Simulation summary

According to r2SCAN, RhAl (CsCl prototype), Σ3 (112)[11̄0] symmetric tilt grain boundary, Ag on Rh site (A = 0.87 nm² per solute) (remark: not checked against measurements) has a Rice-Wang change in work of separation per solute atom, solute at its most stable site on either fracture surface (negative if embrittling) of -1.11 eV, a change in work of separation per unit area (solute at its most stable site on either fracture surface) of -0.20 J/m2 and an energy to transfer the solute from a substitutional site in bulk RhAl to its most stable site on either fracture surface of -2.11 eV.
At the DD-PBE0 level, Ti substituting for Hf at the (110) twin boundary in monoclinic HfO₂ (q = 0, 1 solute atom per 1.15 nm²) (remark: not checked against measurements; the cut leaves faces that lie above the crystal's plain ones) shows a Rice-Wang change in work of separation per solute atom, solute left in its as-cleaved position (negative if embrittling) of -0.34 eV.
At the PBEsol level, As substituting for Si at the coincidence CoSi₂–Ta interface (Si-terminated CoSi₂(111), bcc Ta(110)) (solute coverage 1 atom per 1.22 nm², 5:8 coincidence cell, 24.7° rotation, Ta strained 0.5% and -1.5%) (remark: the same calculation in r2SCAN missed its lab check; an idealized interface, with no sites tried inside the Ta; the conductor would break within itself first) shows a free-surface minus interface segregation energy per solute atom (Rice-Wang, negative = embrittling), with the solute on the CoSi₂ fracture surface of -1.06 eV.
According to r2SCAN, Ti occupying Al sites at the coincidence-lattice interface of Al₃Sc(111) against Ta-terminated TaN(0001) (WC structure) (1 solute per 0.87 nm², 1:4 surface unit cell match, twist angle 0°, TaN strain -1.6% and -1.6%) (remark: this method missed its lab check; an idealized interface, with no sites tried inside the TaN; the host has moments that may be an artifact; the conductor would break within itself first) has a free-surface minus interface segregation energy per solute atom (Rice-Wang, negative = embrittling), with the solute on the Al₃Sc fracture surface of -0.07 eV and a solute-induced change in the work of separation per unit area, with the solute left on the Al₃Sc fracture surface of -0.01 J/m2.
According to RPBE, Mg segregated to the coincidence interface between Cu(111) and N-terminated wurtzite AlN(0001̄) (1 solute per 0.72 nm², 13:9 surface unit cell match, twist angle 13.9°, AlN strain -2.2% and -2.2%) (remark: the same calculation in r2SCAN missed its lab check; an idealized interface, with no sites tried inside the AlN; the cell's two interfaces act on each other across the thin layer; the fracture surfaces are metastable; the conductor would break within itself first; includes a transfer of charge that parted faces wouldn't have) has a free-surface minus interface segregation energy per solute atom (Rice-Wang, negative = embrittling), with the solute on the AlN fracture surface of -1.90 eV.
According to RPBE, Ag at the coherent Ir(111)/Ru(0001) interface (solute coverage 1 atom per 0.77 nm², 1:1 coincidence cell, 0° rotation, Ru strained 0.5% and 0.5%) (remark: the same calculation in r2SCAN missed its lab check; an idealized interface, with no sites tried inside the Ru; the conductor would break within itself first) has a Rice-Wang change in work of separation per solute atom, solute on the Ir fracture surface (negative if embrittling) of -1.54 eV.
According to RPBE, oxygen at the Σ17 (530)[001] symmetric tilt boundary of bcc W (A = 0.88 nm² per solute) (remark: only its sign in r2SCAN was checked against measurements) has a Rice-Wang change in work of separation per solute atom, solute left in its as-cleaved position (negative if embrittling) of -2.38 eV.
According to PBEsol, Zr at the coincidence interface of Rh(111) with Ta-terminated WC-type TaN(0001) (one solute atom per 1.00 nm², matched at 16:13 surface cells, rotated by 13.9°, TaN strained by 1.5% and 1.5%) (remark: the same calculation in r2SCAN missed its lab check; an idealized interface, with no sites tried inside the TaN; the conductor would break within itself first) has a Rice-Wang change in work of separation per solute atom, solute on the Rh fracture surface (negative if embrittling) of -0.46 eV.
At the PBEsol level, Zr at the coincidence-site interface formed by Mo(110) and 3C-SiC(111) with Si termination (1 solute per 0.84 nm², 6:5 surface unit cell match, twist angle 19.5°, SiC strain 2.3% and 0.2%) (remark: the same calculation in r2SCAN missed its lab check; an idealized interface, with no sites tried inside the SiC) shows a Rice-Wang change in work of separation per solute atom, solute on the Mo fracture surface (negative if embrittling) of -0.24 eV.
At the PBEsol level, interfacial Ru in the Cu(111)/TaN(111) coincidence cell (rocksalt TaN terminated by Ta) (1 solute per 0.72 nm², 13:9 surface unit cell match, twist angle 13.9°, TaN strain -2.3% and -2.3%) (remark: the same calculation in r2SCAN missed its lab check; an idealized interface, with no sites tried inside the TaN; the partner has distorted; the conductor would break within itself first) shows a Rice-Wang change in work of separation per solute atom, solute on the Cu fracture surface (negative if embrittling) of 0.88 eV.
According to r2SCAN, interfacial V in the Mo(110)/Si₃N₄(0001) coincidence interface (beta polymorph of Si₃N₄) (1 solute per 1.05 nm², 15:2 surface unit cell match, twist angle 19.5°, Si₃N₄ strain 3.6% and 1.5%) (remark: this method missed its lab check; an idealized interface, with no sites tried inside the Si3N4; the fracture surfaces are metastable) has a Rice-Wang change in work of separation per solute atom, solute on the Mo fracture surface (negative if embrittling) of 0.22 eV and a W_sep(segregated) − W_sep(clean), solute on the Mo free surface of 0.03 J/m2.
According to PBEsol, Zn at the coincidence interface of Ru(0001) with Ta-terminated WC-type TaN(0001) (one solute atom per 1.01 nm², matched at 16:13 surface cells, rotated by 13.9°, TaN strained by 2.2% and 2.2%) (remark: the same calculation in r2SCAN missed its lab check; an idealized interface, with no sites tried inside the TaN; the conductor would break within itself first) has a free-surface minus interface segregation energy per solute atom (Rice-Wang, negative = embrittling), with the solute on the TaN fracture surface of -0.63 eV.
According to r2SCAN+rVV10, Ru at the coincidence interface of Rh(111) with two sheets of graphene (one solute atom per 0.81 nm², matched at 13:16 surface cells, rotated by 13.9°, graphene strained by -1.6% and -1.6%) (remark: the same calculation in r2SCAN missed its lab check; an idealized interface, with no sites tried inside the graphene; the host has moments that may be an artifact) has a Rice-Wang change in work of separation per solute atom, solute on the Rh fracture surface (negative if embrittling) of 0.01 eV and a W_sep(segregated) − W_sep(clean), solute on the Rh free surface of 0.00 J/m2.
At the PBEsol level, silver substituted for copper at the (112)[11̄0] symmetrical tilt grain boundary in theta-CuAl₂ (A = 0.83 nm² per solute) (remark: not checked against measurements; the fracture surfaces are metastable) shows a Rice-Wang change in work of separation per solute atom, solute left in its as-cleaved position (negative if embrittling) of -0.25 eV.
According to r2SCAN, gold at the Σ3 (111)[11̄0] symmetric tilt grain boundary in fcc copper (A = 0.66 nm² per solute) (remark: only its sign was checked against measurements) has a Rice-Wang change in work of separation per solute atom, solute at its most stable site on either fracture surface (negative if embrittling) of -0.63 eV and a change in work of separation per unit area (solute at its most stable site on either fracture surface) of -0.15 J/m2.
At the r2SCAN level, In at the Σ17 (530)[001] symmetric tilt grain boundary in bcc Mo (one solute atom per 0.87 nm²) (remark: only its sign was checked against measurements) shows a Rice-Wang change in work of separation per solute atom, solute left in its as-cleaved position (negative if embrittling) of -1.35 eV and a segregation-induced change in ideal work of fracture per unit area, solute staying at its as-cleaved site of -0.25 J/m2.
At the RPBE level, Co occupying Al sites at the coincidence-lattice interface of NiAl(110) against Ta-terminated TaN(0001) (WC structure) (1 solute per 1.51 nm², 13:20 surface unit cell match, twist angle 16.1°, TaN strain 1.5% and -0.6%) (remark: the same calculation in r2SCAN missed its lab check; an idealized interface, with no sites tried inside the TaN; the conductor would break within itself first) shows a free-surface minus interface segregation energy per solute atom (Rice-Wang, negative = embrittling), with the solute on the NiAl fracture surface of 0.91 eV.
According to RPBE+D4, Ta-doped Cu(111)/bilayer graphene coincidence interface (1 solute atom/0.66 nm², supercell matching 12:13 surface cells, rotation θ = 16.1°, ε(graphene) = -1.5%, -1.5%) (remark: the same calculation in r2SCAN missed its lab check; an idealized interface, with no sites tried inside the graphene) has a strengthening/embrittling energy per solute atom in the Rice-Wang model (solute on the cleaved graphene face, embrittling when negative) of 5.37 eV.
At the r2SCAN level, Mg substituting for Ni at the Σ5 (310)[001] symmetric tilt grain boundary in fluorite NiSi₂ (A = 0.92 nm² per solute) (remark: not checked against measurements; may depend strongly on the coverage; the fracture surfaces are metastable; the cut leaves faces that lie above the crystal's plain ones) shows a Rice-Wang change in work of separation per solute atom, solute at its most stable site on either fracture surface (negative if embrittling) of -1.62 eV, a change in work of separation per unit area (solute at its most stable site on either fracture surface) of -0.28 J/m2 and an energy to transfer the solute from a substitutional site in bulk NiSi₂ to its most stable site on either fracture surface of -4.67 eV.
At the r2SCAN level, Mg at a Σ = 13 (510)[001] symmetric tilt GB in face-centred cubic Al (A = 1.22 nm² per solute) (remark: only its sign was checked against measurements) shows a Rice-Wang change in work of separation per solute atom, solute at its most stable site on either fracture surface (negative if embrittling) of 0.23 eV and a change in work of separation per unit area (solute at its most stable site on either fracture surface) of 0.03 J/m2.
At the r2SCAN level, Pt segregated at the Σ7 (213̄0)[0001] symmetric tilt grain boundary in hcp Ru (A = 0.61 nm² per solute) (remark: only its sign was checked against measurements; the host has moments that may be an artifact) shows a Rice-Wang change in work of separation per solute atom, solute left in its as-cleaved position (negative if embrittling) of -0.19 eV and a segregation-induced change in ideal work of fracture per unit area, solute staying at its as-cleaved site of -0.05 J/m2.
At the PBEsol level, substitutional Cl on the Ni site at the coincidence-site-lattice interface between Si-terminated NiSi₂(111) and N-terminated TiN(111) (1 solute per 0.88 nm², 7:12 surface unit cell match, twist angle 10.9°, TiN strain -2.8% and -2.8%) (remark: the same calculation in r2SCAN missed its lab check; an idealized interface, with no sites tried inside the TiN; the fracture surfaces are metastable; the conductor would break within itself first) shows a free-surface minus interface segregation energy per solute atom (Rice-Wang, negative = embrittling), with the solute on the NiSi₂ fracture surface of -2.16 eV.
At the RPBE level, interstitial B at the coincidence interface of tetragonal MoSi2(110) with N-terminated wurtzite AlN(000-1) (1 solute per 0.71 nm², 4:9 surface unit cell match, twist angle 0.1°, AlN strain -2.8% and -3.1%) (remark: the same calculation in r2SCAN missed its lab check; an idealized interface, with no sites tried inside the AlN; the fracture surfaces are metastable; the conductor would break within itself first; includes a transfer of charge that parted faces wouldn't have) shows a free-surface minus interface segregation energy per solute atom (Rice-Wang, negative = embrittling), with the solute on the AlN fracture surface of -4.13 eV.
At the RPBE level, Ag replacing Si at the (112)[11̄0] STGB in C11b MoSi₂ (A = 0.82 nm² per solute) (remark: not checked against measurements) shows a Rice-Wang change in work of separation per solute atom, solute at its most stable site on either fracture surface (negative if embrittling) of -1.38 eV.